Calculated properties

According to r2SCAN, RbBiNb2O7 (Pmc21) has a 4p-projected electron count per Rb site in the occupied bands of 6.0, a VBM-referenced center of mass of the occupied Rb 4p partial DOS of -8.95 eV, a 6s-projected electron count per Bi site in the occupied bands of 1.8, a VBM-referenced center of mass of the occupied Bi 6s partial DOS of -7.61 eV, a 6p-projected electron count per Bi site in the occupied bands of 1.3 and a VBM-referenced center of mass of the occupied Bi 6p partial DOS of -3.27 eV. At the r2SCAN level, Zr7In3 (C2/m) shows a 4d-projected electron count per Zr site in the occupied bands of 3.1, a DOS-weighted average of E − E_F over occupied Zr 4d states of -1.38 eV, a 5s-projected electron count per In site in the occupied bands of 1.1, a DOS-weighted average of E − E_F over occupied In 5s states of -6.14 eV, a 5p-projected electron count per In site in the occupied bands of 2.4 and a DOS-weighted average of E − E_F over occupied In 5p states of -2.32 eV. According to r²SCAN+rVV10, C15H10F5NO (Cc) has a 2p-projected electron count per C site in the occupied bands of 2.6, a VBM-referenced center of mass of the occupied C 2p partial DOS of -4.97 eV, a 1s-projected electron count per H site in the occupied bands of 0.7, a VBM-referenced center of mass of the occupied H 1s partial DOS of -5.19 eV, a 2p-projected electron count per O site in the occupied bands of 4.7 and a VBM-referenced center of mass of the occupied O 2p partial DOS of -3.14 eV. According to r2SCAN, La2Pd4AuP3 (P-4m2) has a 5d-projected electron count per La site in the occupied bands of 2.1, a DOS-weighted average of E − E_F over occupied La 5d states of -2.88 eV, a 4f-projected electron count per La site in the occupied bands of 0.2, a DOS-weighted average of E − E_F over occupied La 4f states of -2.15 eV, a 4d-projected electron count per Pd site in the occupied bands of 9.2 and a DOS-weighted average of E − E_F over occupied Pd 4d states of -3.52 eV. At the r2SCAN level, PdInGa4 (I4/mcm) shows a 4s-projected electron count per Ga site in the occupied bands of 1.2, a DOS-weighted average of E − E_F over occupied Ga 4s states of -5.87 eV, a 4p-projected electron count per Ga site in the occupied bands of 1.9 and a DOS-weighted average of E − E_F over occupied Ga 4p states of -3.84 eV. According to r2SCAN, Co4NiGa5 (P4/mmm) has a 4p-projected electron count per Ga site in the occupied bands of 2.4 and a DOS-weighted average of E − E_F over occupied Ga 4p states of -4.73 eV. According to r²SCAN+rVV10, CsRbSb2Se4 (C2) has a 5p-projected electron count per Sb site in the occupied bands of 2.6, a 4p-projected electron count per Se site in the occupied bands of 4.7 and a VBM-referenced center of mass of the occupied Se 4p partial DOS of -1.72 eV. According to r²SCAN+U, NaV6O11 (Cmc21) has a 3d-projected electron count per V site in the occupied bands of 3.0, a VBM-referenced center of mass of the occupied V 3d partial DOS of -3.38 eV, a 2p-projected electron count per O site in the occupied bands of 5.0 and a VBM-referenced center of mass of the occupied O 2p partial DOS of -4.59 eV.